AgCd2AlSe4 [I-42m, tetragonal], temperature: 300, mass of: Cd, mass: 200.6 / Boltzmann equation in r2SCAN+rVV10, with Cd's mass set to 200.6 / mean lattice thermal conductivity at 300 K by the Boltzmann equation in r2SCAN, with one element's mass changed 1.55 W/(m K) / lattice thermal conductivity in its best direction at 300 K by the Boltzmann equation in r2SCAN, with one element's mass changed 1.59 W/(m K) / lattice thermal conductivity in its worst direction at 300 K by the Boltzmann equation in r2SCAN, with one element's mass changed 1.53 W/(m K) / ratio of the best direction's lattice thermal conductivity to the worst's at 300 K by the Boltzmann equation in r2SCAN, with one element's mass changed 1.04 / mean lattice thermal conductivity with one isotope of each element at 300 K by the Boltzmann equation in r2SCAN, with one element's mass changed 1.56 W/(m K) / mean width of the phonons, as a share of their frequency, at 300 K by the Boltzmann equation in r2SCAN, with one element's mass changed 3.70 %
stannite Cu2ZnSiTe4 [I-42m, tetragonal], temperature: 300, mass of: Zn, mass: 200.0 / Boltzmann equation in r2SCAN, with Zn's mass set to 200 / mean lattice thermal conductivity at 300 K by the Boltzmann equation in r2SCAN, with one element's mass changed 5.50 W/(m K) / lattice thermal conductivity in its best direction at 300 K by the Boltzmann equation in r2SCAN, with one element's mass changed 5.74 W/(m K) / lattice thermal conductivity in its worst direction at 300 K by the Boltzmann equation in r2SCAN, with one element's mass changed 5.02 W/(m K) / ratio of the best direction's lattice thermal conductivity to the worst's at 300 K by the Boltzmann equation in r2SCAN, with one element's mass changed 1.14 / mean lattice thermal conductivity with one isotope of each element at 300 K by the Boltzmann equation in r2SCAN, with one element's mass changed 5.68 W/(m K) / mean width of the phonons, as a share of their frequency, at 300 K by the Boltzmann equation in r2SCAN, with one element's mass changed 1.49 %
half-Heusler ZrNiSn [F-43m], temperature: 300, mass of: Zr, mass: 47.9 / Boltzmann equation in r2SCAN+rVV10, with Zr's mass set to 47.9 / mean lattice thermal conductivity at 300 K by the Boltzmann equation in r2SCAN, with one element's mass changed 20.84 W/(m K) / lattice thermal conductivity in its best direction at 300 K by the Boltzmann equation in r2SCAN, with one element's mass changed 20.84 W/(m K) / lattice thermal conductivity in its worst direction at 300 K by the Boltzmann equation in r2SCAN, with one element's mass changed 20.84 W/(m K) / ratio of the best direction's lattice thermal conductivity to the worst's at 300 K by the Boltzmann equation in r2SCAN, with one element's mass changed 1.00 / mean lattice thermal conductivity with one isotope of each element at 300 K by the Boltzmann equation in r2SCAN, with one element's mass changed 23.43 W/(m K) / mean width of the phonons, as a share of their frequency, at 300 K by the Boltzmann equation in r2SCAN, with one element's mass changed 0.38 %
B20 RuGe [P213], temperature: 300, mass of: Ge, mass: 28.1 / Boltzmann equation in r2SCAN, with Ge's mass set to 28.1 / mean lattice thermal conductivity at 300 K by the Boltzmann equation in r2SCAN, with one element's mass changed 12.16 W/(m K) / lattice thermal conductivity in its best direction at 300 K by the Boltzmann equation in r2SCAN, with one element's mass changed 12.16 W/(m K) / lattice thermal conductivity in its worst direction at 300 K by the Boltzmann equation in r2SCAN, with one element's mass changed 12.16 W/(m K) / ratio of the best direction's lattice thermal conductivity to the worst's at 300 K by the Boltzmann equation in r2SCAN, with one element's mass changed 1.00 / mean lattice thermal conductivity with one isotope of each element at 300 K by the Boltzmann equation in r2SCAN, with one element's mass changed 12.66 W/(m K) / mean width of the phonons, as a share of their frequency, at 300 K by the Boltzmann equation in r2SCAN, with one element's mass changed 0.76 %
Ga3AlSb4 [P-43m], temperature: 300, mass of: Sb, mass: 74.9 / Boltzmann equation in r2SCAN, with Sb's mass set to 74.9 / mean lattice thermal conductivity at 300 K by the Boltzmann equation in r2SCAN, with one element's mass changed 26.94 W/(m K) / lattice thermal conductivity in its best direction at 300 K by the Boltzmann equation in r2SCAN, with one element's mass changed 26.94 W/(m K) / lattice thermal conductivity in its worst direction at 300 K by the Boltzmann equation in r2SCAN, with one element's mass changed 26.94 W/(m K) / ratio of the best direction's lattice thermal conductivity to the worst's at 300 K by the Boltzmann equation in r2SCAN, with one element's mass changed 1.00 / mean lattice thermal conductivity with one isotope of each element at 300 K by the Boltzmann equation in r2SCAN, with one element's mass changed 27.51 W/(m K) / mean width of the phonons, as a share of their frequency, at 300 K by the Boltzmann equation in r2SCAN, with one element's mass changed 0.52 %
GdVO4 [I41/a], temperature: 300, mass of: V, mass: 92.9 / Boltzmann equation in r2SCAN, with V's mass set to 92.9 (remark: without scattering by spins) / mean lattice thermal conductivity at 300 K by the Boltzmann equation in r2SCAN, with one element's mass changed 6.61 W/(m K) / lattice thermal conductivity in its best direction at 300 K by the Boltzmann equation in r2SCAN, with one element's mass changed 7.08 W/(m K) / lattice thermal conductivity in its worst direction at 300 K by the Boltzmann equation in r2SCAN, with one element's mass changed 5.66 W/(m K) / ratio of the best direction's lattice thermal conductivity to the worst's at 300 K by the Boltzmann equation in r2SCAN, with one element's mass changed 1.25 / mean lattice thermal conductivity with one isotope of each element at 300 K by the Boltzmann equation in r2SCAN, with one element's mass changed 6.64 W/(m K) / lattice thermal conductivity along a at 300 K by the Boltzmann equation in r2SCAN, with one element's mass changed 7.08 W/(m K)
CaMgZnP2 [P3m1, trigonal], temperature: 300, mass of: Zn, mass: 24.3 / Boltzmann equation in r2SCAN+rVV10, with Zn's mass set to 24.3 / mean lattice thermal conductivity at 300 K by the Boltzmann equation in r2SCAN, with one element's mass changed 7.59 W/(m K) / lattice thermal conductivity in its best direction at 300 K by the Boltzmann equation in r2SCAN, with one element's mass changed 8.04 W/(m K) / lattice thermal conductivity in its worst direction at 300 K by the Boltzmann equation in r2SCAN, with one element's mass changed 6.71 W/(m K) / ratio of the best direction's lattice thermal conductivity to the worst's at 300 K by the Boltzmann equation in r2SCAN, with one element's mass changed 1.20 / mean lattice thermal conductivity with one isotope of each element at 300 K by the Boltzmann equation in r2SCAN, with one element's mass changed 7.74 W/(m K) / mean width of the phonons, as a share of their frequency, at 300 K by the Boltzmann equation in r2SCAN, with one element's mass changed 1.45 %
BeAs2 [I4_122, tetragonal], temperature: 300, mass of: Be, mass: 65.4 / Boltzmann equation in r2SCAN+rVV10, with Be's mass set to 65.4 / mean lattice thermal conductivity at 300 K by the Boltzmann equation in r2SCAN, with one element's mass changed 4.64 W/(m K) / lattice thermal conductivity in its best direction at 300 K by the Boltzmann equation in r2SCAN, with one element's mass changed 5.73 W/(m K) / lattice thermal conductivity in its worst direction at 300 K by the Boltzmann equation in r2SCAN, with one element's mass changed 4.09 W/(m K) / ratio of the best direction's lattice thermal conductivity to the worst's at 300 K by the Boltzmann equation in r2SCAN, with one element's mass changed 1.40 / mean lattice thermal conductivity with one isotope of each element at 300 K by the Boltzmann equation in r2SCAN, with one element's mass changed 4.64 W/(m K) / mean width of the phonons, as a share of their frequency, at 300 K by the Boltzmann equation in r2SCAN, with one element's mass changed 1.68 %
RbSbTeO6 [Imma, orthorhombic], temperature: 300, mass of: Rb, mass: 2.0 / Boltzmann equation in r2SCAN, with Rb's mass set to 2 / mean lattice thermal conductivity at 300 K by the Boltzmann equation in r2SCAN, with one element's mass changed 7.34 W/(m K) / lattice thermal conductivity in its best direction at 300 K by the Boltzmann equation in r2SCAN, with one element's mass changed 9.90 W/(m K) / lattice thermal conductivity in its worst direction at 300 K by the Boltzmann equation in r2SCAN, with one element's mass changed 5.59 W/(m K) / ratio of the best direction's lattice thermal conductivity to the worst's at 300 K by the Boltzmann equation in r2SCAN, with one element's mass changed 1.77 / mean lattice thermal conductivity with one isotope of each element at 300 K by the Boltzmann equation in r2SCAN, with one element's mass changed 7.36 W/(m K) / mean width of the phonons, as a share of their frequency, at 300 K by the Boltzmann equation in r2SCAN, with one element's mass changed 2.57 %
Ba2TeBr2 [P-3m1, trigonal], temperature: 300, mass of: Br, mass: 35.5 / Boltzmann equation in r2SCAN+rVV10, with Br's mass set to 35.5 / mean lattice thermal conductivity at 300 K by the Boltzmann equation in r2SCAN, with one element's mass changed 2.07 W/(m K) / lattice thermal conductivity in its best direction at 300 K by the Boltzmann equation in r2SCAN, with one element's mass changed 2.25 W/(m K) / lattice thermal conductivity in its worst direction at 300 K by the Boltzmann equation in r2SCAN, with one element's mass changed 1.98 W/(m K) / ratio of the best direction's lattice thermal conductivity to the worst's at 300 K by the Boltzmann equation in r2SCAN, with one element's mass changed 1.13 / mean lattice thermal conductivity with one isotope of each element at 300 K by the Boltzmann equation in r2SCAN, with one element's mass changed 2.08 W/(m K) / mean width of the phonons, as a share of their frequency, at 300 K by the Boltzmann equation in r2SCAN, with one element's mass changed 2.48 %
YTa3O9 [P2_1/m, monoclinic], temperature: 300, mass of: Y, mass: 175.0 / Boltzmann equation in r2SCAN, with Y's mass set to 175 / mean lattice thermal conductivity at 300 K by the Boltzmann equation in r2SCAN, with one element's mass changed 5.86 W/(m K) / lattice thermal conductivity in its best direction at 300 K by the Boltzmann equation in r2SCAN, with one element's mass changed 7.96 W/(m K) / lattice thermal conductivity in its worst direction at 300 K by the Boltzmann equation in r2SCAN, with one element's mass changed 4.68 W/(m K) / ratio of the best direction's lattice thermal conductivity to the worst's at 300 K by the Boltzmann equation in r2SCAN, with one element's mass changed 1.70 / mean lattice thermal conductivity with one isotope of each element at 300 K by the Boltzmann equation in r2SCAN, with one element's mass changed 5.87 W/(m K) / mean width of the phonons, as a share of their frequency, at 300 K by the Boltzmann equation in r2SCAN, with one element's mass changed 2.15 %
CuGaSnS4 [I-4, tetragonal], temperature: 300, mass of: Sn, mass: 70.0 / Boltzmann equation in r2SCAN, with Sn's mass set to 70 / mean lattice thermal conductivity at 300 K by the Boltzmann equation in r2SCAN, with one element's mass changed 9.63 W/(m K) / lattice thermal conductivity in its best direction at 300 K by the Boltzmann equation in r2SCAN, with one element's mass changed 11.58 W/(m K) / lattice thermal conductivity in its worst direction at 300 K by the Boltzmann equation in r2SCAN, with one element's mass changed 8.65 W/(m K) / ratio of the best direction's lattice thermal conductivity to the worst's at 300 K by the Boltzmann equation in r2SCAN, with one element's mass changed 1.34 / mean lattice thermal conductivity with one isotope of each element at 300 K by the Boltzmann equation in r2SCAN, with one element's mass changed 9.77 W/(m K) / mean width of the phonons, as a share of their frequency, at 300 K by the Boltzmann equation in r2SCAN, with one element's mass changed 1.70 %
Cs2Pt3Se4 [Fmmm, orthorhombic], temperature: 300, mass of: Cs, mass: 300.0 / Boltzmann equation in r2SCAN, with Cs's mass set to 300 / mean lattice thermal conductivity at 300 K by the Boltzmann equation in r2SCAN, with one element's mass changed 1.64 W/(m K) / lattice thermal conductivity in its best direction at 300 K by the Boltzmann equation in r2SCAN, with one element's mass changed 2.44 W/(m K) / lattice thermal conductivity in its worst direction at 300 K by the Boltzmann equation in r2SCAN, with one element's mass changed 0.26 W/(m K) / ratio of the best direction's lattice thermal conductivity to the worst's at 300 K by the Boltzmann equation in r2SCAN, with one element's mass changed 9.53 / mean lattice thermal conductivity with one isotope of each element at 300 K by the Boltzmann equation in r2SCAN, with one element's mass changed 1.66 W/(m K) / mean width of the phonons, as a share of their frequency, at 300 K by the Boltzmann equation in r2SCAN, with one element's mass changed 1.43 %
Mg2SeS [P-4m2], temperature: 300, mass of: Se, mass: 32.1 / Boltzmann equation in r2SCAN, with Se's mass set to 32.1 / mean lattice thermal conductivity at 300 K by the Boltzmann equation in r2SCAN, with one element's mass changed 31.94 W/(m K) / lattice thermal conductivity in its best direction at 300 K by the Boltzmann equation in r2SCAN, with one element's mass changed 32.99 W/(m K) / lattice thermal conductivity in its worst direction at 300 K by the Boltzmann equation in r2SCAN, with one element's mass changed 29.84 W/(m K) / ratio of the best direction's lattice thermal conductivity to the worst's at 300 K by the Boltzmann equation in r2SCAN, with one element's mass changed 1.11 / mean lattice thermal conductivity with one isotope of each element at 300 K by the Boltzmann equation in r2SCAN, with one element's mass changed 33.89 W/(m K) / mean width of the phonons, as a share of their frequency, at 300 K by the Boltzmann equation in r2SCAN, with one element's mass changed 0.69 %
chalcopyrite CuAlS2 [I-42d], temperature: 300, mass of: S, mass: 127.6 / Boltzmann equation in r2SCAN, with S's mass set to 127.6 / mean lattice thermal conductivity at 300 K by the Boltzmann equation in r2SCAN, with one element's mass changed 9.20 W/(m K) / lattice thermal conductivity in its best direction at 300 K by the Boltzmann equation in r2SCAN, with one element's mass changed 9.49 W/(m K) / lattice thermal conductivity in its worst direction at 300 K by the Boltzmann equation in r2SCAN, with one element's mass changed 9.06 W/(m K) / ratio of the best direction's lattice thermal conductivity to the worst's at 300 K by the Boltzmann equation in r2SCAN, with one element's mass changed 1.05 / mean lattice thermal conductivity with one isotope of each element at 300 K by the Boltzmann equation in r2SCAN, with one element's mass changed 9.27 W/(m K) / mean width of the phonons, as a share of their frequency, at 300 K by the Boltzmann equation in r2SCAN, with one element's mass changed 1.50 %
α-silver gallate, temperature: 300, mass of: Ga, mass: 39.6 / Boltzmann equation in r2SCAN, with Ga's mass set to 39.6 / mean lattice thermal conductivity at 300 K by the Boltzmann equation in r2SCAN, with one element's mass changed 27.25 W/(m K) / lattice thermal conductivity in its best direction at 300 K by the Boltzmann equation in r2SCAN, with one element's mass changed 32.08 W/(m K) / lattice thermal conductivity in its worst direction at 300 K by the Boltzmann equation in r2SCAN, with one element's mass changed 24.83 W/(m K) / ratio of the best direction's lattice thermal conductivity to the worst's at 300 K by the Boltzmann equation in r2SCAN, with one element's mass changed 1.29 / mean lattice thermal conductivity with one isotope of each element at 300 K by the Boltzmann equation in r2SCAN, with one element's mass changed 27.59 W/(m K) / mean width of the phonons, as a share of their frequency, at 300 K by the Boltzmann equation in r2SCAN, with one element's mass changed 1.33 %
chalcopyrite BeSiP2, temperature: 300, mass of: Be, mass: 112.0 / Boltzmann equation in r2SCAN, with Be's mass set to 112 / mean lattice thermal conductivity at 300 K by the Boltzmann equation in r2SCAN, with one element's mass changed 40.85 W/(m K) / lattice thermal conductivity in its best direction at 300 K by the Boltzmann equation in r2SCAN, with one element's mass changed 42.87 W/(m K) / lattice thermal conductivity in its worst direction at 300 K by the Boltzmann equation in r2SCAN, with one element's mass changed 39.84 W/(m K) / ratio of the best direction's lattice thermal conductivity to the worst's at 300 K by the Boltzmann equation in r2SCAN, with one element's mass changed 1.08 / mean lattice thermal conductivity with one isotope of each element at 300 K by the Boltzmann equation in r2SCAN, with one element's mass changed 40.96 W/(m K) / mean width of the phonons, as a share of their frequency, at 300 K by the Boltzmann equation in r2SCAN, with one element's mass changed 0.50 %
zinc monoselenide, temperature: 300, mass of: Zn, mass: 24.3 / Boltzmann equation in r2SCAN+rVV10, with Zn's mass set to 24.3 / mean lattice thermal conductivity at 300 K by the Boltzmann equation in r2SCAN, with one element's mass changed 34.21 W/(m K) / lattice thermal conductivity in its best direction at 300 K by the Boltzmann equation in r2SCAN, with one element's mass changed 34.21 W/(m K) / lattice thermal conductivity in its worst direction at 300 K by the Boltzmann equation in r2SCAN, with one element's mass changed 34.21 W/(m K) / ratio of the best direction's lattice thermal conductivity to the worst's at 300 K by the Boltzmann equation in r2SCAN, with one element's mass changed 1.00 / mean lattice thermal conductivity with one isotope of each element at 300 K by the Boltzmann equation in r2SCAN, with one element's mass changed 37.39 W/(m K) / mean width of the phonons, as a share of their frequency, at 300 K by the Boltzmann equation in r2SCAN, with one element's mass changed 0.73 %
Sc3AuN [Imma, orthorhombic], temperature: 300, grain: 20, mass of: Au, mass: 45.0 / Boltzmann equation in r2SCAN, with Au's mass set to 45 (remark: without scattering by electrons; metallic, and in good metals electrons carry most of the heat; the lattice part leaves out scattering by electrons, so may be too high) / mean lattice thermal conductivity at 300 K by the Boltzmann equation in r2SCAN, with one element's mass changed 7.32 W/(m K) / lattice thermal conductivity in its best direction at 300 K by the Boltzmann equation in r2SCAN, with one element's mass changed 7.69 W/(m K) / lattice thermal conductivity in its worst direction at 300 K by the Boltzmann equation in r2SCAN, with one element's mass changed 6.99 W/(m K) / ratio of the best direction's lattice thermal conductivity to the worst's at 300 K by the Boltzmann equation in r2SCAN, with one element's mass changed 1.10 / mean lattice thermal conductivity with one isotope of each element at 300 K by the Boltzmann equation in r2SCAN, with one element's mass changed 7.32 W/(m K) / lattice thermal conductivity along a at 300 K by the Boltzmann equation in r2SCAN, with one element's mass changed 6.99 W/(m K)
In5SnAs3Te [P1, triclinic], temperature: 300, mass of: As, mass: 121.8 / Boltzmann equation in r2SCAN+rVV10, with As's mass set to 121.8 (remark: without scattering by electrons) / mean lattice thermal conductivity at 300 K by the Boltzmann equation in r2SCAN, with one element's mass changed 6.32 W/(m K) / lattice thermal conductivity in its best direction at 300 K by the Boltzmann equation in r2SCAN, with one element's mass changed 6.51 W/(m K) / lattice thermal conductivity in its worst direction at 300 K by the Boltzmann equation in r2SCAN, with one element's mass changed 6.13 W/(m K) / ratio of the best direction's lattice thermal conductivity to the worst's at 300 K by the Boltzmann equation in r2SCAN, with one element's mass changed 1.06 / mean lattice thermal conductivity with one isotope of each element at 300 K by the Boltzmann equation in r2SCAN, with one element's mass changed 6.35 W/(m K) / lattice thermal conductivity along a at 300 K by the Boltzmann equation in r2SCAN, with one element's mass changed 6.42 W/(m K)
AgZn2InTe4 [I-42m, tetragonal], temperature: 300, mass of: Ag, mass: 63.5 / Boltzmann equation in r2SCAN, with Ag's mass set to 63.5 / mean lattice thermal conductivity at 300 K by the Boltzmann equation in r2SCAN, with one element's mass changed 5.04 W/(m K) / lattice thermal conductivity in its best direction at 300 K by the Boltzmann equation in r2SCAN, with one element's mass changed 5.13 W/(m K) / lattice thermal conductivity in its worst direction at 300 K by the Boltzmann equation in r2SCAN, with one element's mass changed 4.86 W/(m K) / ratio of the best direction's lattice thermal conductivity to the worst's at 300 K by the Boltzmann equation in r2SCAN, with one element's mass changed 1.06 / mean lattice thermal conductivity with one isotope of each element at 300 K by the Boltzmann equation in r2SCAN, with one element's mass changed 5.10 W/(m K) / mean width of the phonons, as a share of their frequency, at 300 K by the Boltzmann equation in r2SCAN, with one element's mass changed 1.58 %
MgHg2CdS4 [I-42m, tetragonal], temperature: 300, mass of: Hg, mass: 112.4 / Boltzmann equation in r2SCAN, with Hg's mass set to 112.4 / mean lattice thermal conductivity at 300 K by the Boltzmann equation in r2SCAN, with one element's mass changed 1.26 W/(m K) / lattice thermal conductivity in its best direction at 300 K by the Boltzmann equation in r2SCAN, with one element's mass changed 1.39 W/(m K) / lattice thermal conductivity in its worst direction at 300 K by the Boltzmann equation in r2SCAN, with one element's mass changed 0.99 W/(m K) / ratio of the best direction's lattice thermal conductivity to the worst's at 300 K by the Boltzmann equation in r2SCAN, with one element's mass changed 1.41 / mean lattice thermal conductivity with one isotope of each element at 300 K by the Boltzmann equation in r2SCAN, with one element's mass changed 1.26 W/(m K) / mean width of the phonons, as a share of their frequency, at 300 K by the Boltzmann equation in r2SCAN, with one element's mass changed 3.64 %
chalcopyrite MgSnAs2 [I-42d, tetragonal], temperature: 300, mass of: Mg, mass: 118.7 / Boltzmann equation in r2SCAN+rVV10, with Mg's mass set to 118.7 / mean lattice thermal conductivity at 300 K by the Boltzmann equation in r2SCAN, with one element's mass changed 11.58 W/(m K) / lattice thermal conductivity in its best direction at 300 K by the Boltzmann equation in r2SCAN, with one element's mass changed 12.17 W/(m K) / lattice thermal conductivity in its worst direction at 300 K by the Boltzmann equation in r2SCAN, with one element's mass changed 11.28 W/(m K) / ratio of the best direction's lattice thermal conductivity to the worst's at 300 K by the Boltzmann equation in r2SCAN, with one element's mass changed 1.08 / mean lattice thermal conductivity with one isotope of each element at 300 K by the Boltzmann equation in r2SCAN, with one element's mass changed 11.94 W/(m K) / mean width of the phonons, as a share of their frequency, at 300 K by the Boltzmann equation in r2SCAN, with one element's mass changed 1.00 %
La2TeS2 [P-3m1], temperature: 300, mass of: Te, mass: 32.0 / Boltzmann equation in r2SCAN, with Te's mass set to 32 / mean lattice thermal conductivity at 300 K by the Boltzmann equation in r2SCAN, with one element's mass changed 4.42 W/(m K) / lattice thermal conductivity in its best direction at 300 K by the Boltzmann equation in r2SCAN, with one element's mass changed 4.74 W/(m K) / lattice thermal conductivity in its worst direction at 300 K by the Boltzmann equation in r2SCAN, with one element's mass changed 3.79 W/(m K) / ratio of the best direction's lattice thermal conductivity to the worst's at 300 K by the Boltzmann equation in r2SCAN, with one element's mass changed 1.25 / mean lattice thermal conductivity with one isotope of each element at 300 K by the Boltzmann equation in r2SCAN, with one element's mass changed 4.44 W/(m K) / mean width of the phonons, as a share of their frequency, at 300 K by the Boltzmann equation in r2SCAN, with one element's mass changed 1.68 %